Hg2I4BrCl (P1) by r2SCAN+D3(BJ) -> electron band mass 0.77 m₀
In2CdF4 (I4/mmm) by rVV10 -> electron band mass 0.31 m₀
Sc2SSe2 (Immm) by DFT-r2SCAN -> electron band mass 0.46 m₀
FrZnI3 (P63/mmc) by DFT-r2SCAN -> electron band mass 0.75 m₀